Calculated properties

compound & system & theory & smallest C-Sn-O angle [degrees] & largest C-Sn-O angle [degrees] & O-Sn-O angle [degrees] \\
\hline
gaseous SnMe3(acac) & name: (acetylacetonato)trimethyltin & ωB97X-D3(BJ) & 79 & 164 & 76 \\